DFT results

formula	space group	system	experimental value	method	remark	result
potassium thallium chloride (KTlCl4)	I4_1/a, #88	(001)-oriented surface, 11.3 Å thick film	-	HSE12s	-	ionization potential (IP) 8.9 eV
Mg5Ag4Cu intermetallic	P4/mmm, #123	-	-	BEEF-vdW	doubtful	density of states within about 0.4 eV of the Fermi energy 0.273 states/eV per atom
SrCoAsO6	P312	(11-20) surface, 4.9 Å film	-	GAM	-	magnetic moment per atom 0.2 μ_B/atom
yttrium nickel antimonide (YNi4Sb2)	P4_2/mnm, #136	(100)-oriented surface, 11.1 Å thick film	-	DFT-HSE06	-	workfunction 4.2 eV
sodium lithium yttrium fluoride (NaLiY2F8)	Cmcm, #63	neutral F vacancy defect (VF) (next to 1 Li, 1 Na and 2 Y), 24 atoms/cell	-	DFT (LDA)	-	net spin magnetic moment per cell 1 μB; largest atomic spin magnetic moment 0.358 μB
CaOBr	C2/m, #12	neutral H at an interstitial site (H_i), 24 atoms/cell	-	rVV10	doubtful	net spin magnetic moment per cell 0.484 μB; largest atomic spin magnetic moment 0.034 μB
indium gallium zinc oxide (InGaZnO4)	R3m, #160	In-site Lu (LuIn), 1 out of 4	undoped InGaZnO4 (phase not stated): band gap 3.4 eV	DFT-HSE06	-	calculated widest band gap in the vicinity of the Fermi level 3.260 eV; calculated energy gap between occupied and unoccupied states 3.260 eV
iron cobalt germanide (Fe2Co3Ge)	P-3m1, #164	neutral Ge vacancy defect (VGe), 36 atoms/cell	-	r²SCAN+rVV10	-	largest atomic spin magnetic moment 3.079 μB
zirconium manganese germanide (ZrMnGe2)	P4/nmm, #129	-	-	PET-OMat-S (machine-learned potential)	-	atomic volume 17 Å³/atom
Co2Ga2Sn intermetallic	P-3m1, #164	neutral Ga antisite on the Co site (GaCo), 30-atom supercell, elemental reference states	-	DFT-HSE06	doubtful: it includes the strain energy of another functional's geometry	defect formation energy -0.4 eV
Zr6AuSn2 intermetallic	P31m, #157	neutral Au antisite on the Sn site (AuSn), 27 atoms/cell	-	DFT-PBEsol	-	density of states within about 0.4 eV of the Fermi energy 1.090 states/eV per atom
Ba5La3S8	R-3m	Se substituting for S (next to 4 Ba and 2 La), 1 in 16	-	DFT-HSE06	-	density of states within about 0.4 eV of the Fermi energy 0.281 states/eV per atom
Ti3Pd4	I4/mmm	-	-	MS-PBEl	doubtful: it includes the strain energy of another functional's geometry	E_form -0.6 eV per atom
cesium barium iridium hydride (CsBaIrH6)	F-43m, #216	-	-	vdW-DF	-	VRH shear modulus G 9.45 GPa; polycrystalline Young's modulus (Hill) 25.50 GPa; C11 47.53 GPa; C12 18.63 GPa; C44 7.06 GPa
barium magnesium gold silicide (BaMg2AuSi)	I4mm, #107	Au-site Cd (CdAu), 1 out of 5	-	HSE12s	-	density of states within about 0.4 eV of the Fermi energy 0.361 states/eV per atom
yttrium iron nickel germanide (Y2FeNiGe4)	Amm2, #38	-	-	DFT-PBEsol	-	B0 112 GPa
barium titanium tin oxide (Ba2TiSnO6)	Fm-3m, #225	O-site N (NO), 1 out of 24	-	r²SCAN+D3(BJ)	doubtful: the run may have ended in a false, metastable or unconverged electronic or spin state	calculated energy gap between occupied and unoccupied states 0.000 eV
Y4Pd3Cu intermetallic	Pmm2, #25	neutral Cu antisite on the Y site (CuY) (next to 2 Cu and 5 Pd), 32 atoms/cell	-	DFT-HSE06	-	density of states within about 0.4 eV of the Fermi energy 0.563 states/eV per atom
SrZnAsF	-	thin film exposing the (100) face, slab thickness of about 8 Å	-	HSEsol	-	calculated band gap 1.7 eV
SiSbSe3	R-3, #148	-	-	r²SCAN+D3(BJ)	-	electron effective mass m* 0.18 mₑ
ZrSnS2Se2	Pmn2_1, #31	-	-	rVV10	-	lowest zone-centre optic mode frequency (negative when imaginary) 19.01 cm-1
CdSb2O6	P-31m	Sn substituting for Sb, 1 in 6	-	revTPSS	-	net spin magnetic moment per cell 1 μB; largest atomic spin magnetic moment 0.087 μB
NiSi	C2/m	-	-	DFT-r2SCAN	-	density of states within about 0.2 eV of the Fermi energy 0.291 states/eV per atom; mean Fermi speed 6.929 10⁵ m/s
Pt5Au intermetallic	P4/mmm, #123	(110)-oriented surface, 5.9 Å thick film	-	DFT-PBEsol	doubtful	density of states within about 0.2 eV of the Fermi energy 1.601 states/eV per atom